Simulation summary

We ran HISS on an As dangling bond (backed by one Al, one Ga and one In) with added Cl near the interface of Al2O3 on As-terminated In0.5Ga0.5As(001) (depth 1.1 Å in the In0.5Ga0.5As, upper As-terminated (001) face against Al2O3, interface 1) (remark: one site in one model; shallow levels aren't counted; a lower structure may be missing; the passivant doesn't stay bonded at the defect; the defect moves or rebonds away from this site) and found that its lowest-energy charge state over the entire In0.5Ga0.5As bandgap is 0.00 e.